First-principles data

When SrSmNiO4 (I4mm) is calculated with PBE, the theoretical density is 6.77 g/cm3, the ΔE vs. competing phases is 14 meV per atom and the electronic DOS g(EF) is 0.18 per eV per atom.
We ran r²SCAN on Ba2PdIrO6 (Fm-3m) and found that its maximum atomic magnetic moment μ_max is 1.12 μ_B, its magnetic polarization J is 0.00 T and its energy gain of the FM state over the most stable alternative spin configuration is -52 meV per magnetic atom.
When VCrSi4 (P4/mmm) is calculated with r²SCAN, the modulus of rigidity (G) is 165 GPa and the elastic modulus (E) is 388 GPa.
When CoO2H (R-3m) is calculated with HSE06, the calculated band gap is 4.1 eV.
We ran PBE on BaPdSn3 (I4mm) and found that its net magnetization is 0.0 μB/atom.
When LiYTl (P63/mmc) is calculated with r²SCAN, the enthalpy of formation is -0.4 eV atom⁻¹.
We ran r²SCAN on HfW2O6 (P42/mnm) and found that its atomic volume is 12 Å³ per atom.
We ran r²SCANh on orthorhombic perovskite AgNbO3 (Pbcm) and found that its enthalpy of formation is -2.1 eV atom⁻¹.
We ran r²SCAN+U on CoSiF6 (R-3) (remark: the magnetic order is undecided) and found that its maximum atomic magnetic moment μ_max is 2.67 μ_B, its magnetic polarization J is 0.00 T and its energy gain of the FM state over the most stable alternative spin configuration is 0.0 meV per magnetic atom.
We ran r²SCAN on CeWFeB6 (Imm2) and found that its enthalpy of formation is -0.5 eV atom⁻¹.
When Fe2CrSi (Fm-3m) (double counting: fixed, kelvin: 600) is calculated with PBEsol+DMFT at 600 K with a fixed double counting, the relative DMFT spectral weight of the magnetic ions at the poorer gap edge (taken as 0 for no gap or a gap set by a wide band) is 0.0 %.
We ran r²SCAN+rVV10 on AlHSe (P21/c) and found that its theoretical density is 3.47 g/cm3 and its cohesive energy Ec is 3.48 eV atom⁻¹.
When ZnAlS2Br (P3m1) is calculated with r²SCAN+rVV10, the atomic volume is 22 Å³ per atom.
When KAg(CN)2 (R-3) is calculated with HSE06, the calculated Eg^dir is 4.05 eV.
When ThHfN2 (R-3m) is calculated with r²SCAN, the net magnetization is 0.0 μB/atom.
When Tl2LuYO4 (P2/m) is calculated with HSE06+D3, the enthalpy of formation is -2.5 eV atom⁻¹.